First-principles data

When Ru at the Mo(110)/β-Si3N4(0001) coincidence interface (most stable solute position, Γ = 1/1.05 atoms/nm², 15:2 interface supercell, twisted by 19.5°, Si3N4 lattice strained 3.6% and 1.5%) is calculated with r²SCAN (remark: an idealized interface, with no sites tried inside the Si3N4), the shortest Ru-Si distance from the solute is 2.36 Å, the shortest Ru-Mo distance from the solute is 2.50 Å, the shortest Ru-N distance from the solute is 3.23 Å, the QTAIM charge of the Ru solute is -0.99 e and the ruthenium solute atomic volume from Voronoi analysis is 15.2 Å³.
When Ru replacing Si at the (011) twin boundary in C54-phase TiSi2 (most stable site, one solute atom per 1.13 nm², with a the shortest axis and c the longest) is calculated with r²SCAN, the shortest Ru-Si distance from the solute is 2.38 Å, the shortest Ru-Ti distance from the solute is 2.53 Å, the QTAIM charge of the Ru solute is -1.01 e and the ruthenium solute atomic volume from Voronoi analysis is 13.9 Å³.